Calculated properties

formula & space group & system & method & remark & substitution energy [eV] \\
\hline
tetragonal BaMgPt₂Al intermetallic & I4̄m2 & Fe incorporated on the Pt sublattice (FePt), on 1 of 10 sublattice sites & r²SCAN & - & 3.17 \\
rhombohedral Re₃S₄SnTe₄ & R3m & P incorporated on the S sublattice (PS) (next to 3 Re), on 1 of 16 sublattice sites & GGA-PBEsol & - & 0.77 \\
monoclinic LiAuP₂ (lithium gold phosphide) & C2/m & Hg incorporated on the Au sublattice (HgAu), on 1 of 12 sublattice sites & r2SCAN+SOC & doubtful: it includes the strain energy of another functional's geometry & 0.66 \\
hexagonal La₄Zn₃Si₅ (lanthanum zinc silicide) & P6̄m2 & Cu incorporated on the Zn sublattice (CuZn) (site 1 of 2), on 1 of 9 sublattice sites & HSE & - & 0.13 \\